Q: What does transition-state theory on r2SCAN+rVV10 give for the reaction [C2H3O2]* + HfCpCl3 → Cl* + [C2H3O2]Hf(C5H5)Cl2* (HfCpCl3 = trichloro(cyclopentadienyl)hafnium) at a full inhibitor layer of acetic acid (bound by AcOH → C2H3O2* + ½ H2; 7.6 per nm²) on bare Ru(0001) (1.57 nm² cell, gas at 10 Pa) (remark: not checked against measurements; a higher saddle may lie on the way; a product has no bond to the surface, and might desorb; with estimated vibrations)?
A: The lg(r_net / s⁻¹) per site, competing pathways excluded, T = 150 °C is -25.7, the lg(r_net / s⁻¹) per site, competing pathways excluded, T = 250 °C is -21.2 and the lg(r_net / s⁻¹) per site, competing pathways excluded, T = 350 °C is -18.1.

Q: What does transition-state theory on rev-vdW-DF2//r2SCAN+rVV10 give for the reaction [C2H5O]* + Ru(tmm)(CO)3 → [C2H5O]Ru(tmm)(CO)2* + CO (Ru(tmm)(CO)3 = tricarbonyl(trimethylenemethane)ruthenium) at a full inhibitor layer of ethanol (bound by EtOH + OH* → C2H5O* + H2O; 5.9 per nm²), less one molecule per cell, on amorphous HfO₂ surface with an OH density of 6.7 nm⁻² (surface cell area 1.19 nm², p = 10 Pa) (remark: not checked against measurements; a higher saddle may lie on the way; from a constrained structure, not a true saddle; one patch of a glass that a learned potential made; the constraint may raise the top; with estimated vibrations)?
A: The lg(r_net / s⁻¹) per site, competing pathways excluded, T = 150 °C is -36.1, the lg(r_net / s⁻¹) per site, competing pathways excluded, T = 250 °C is -29.3 and the lg(r_net / s⁻¹) per site, competing pathways excluded, T = 350 °C is -24.7.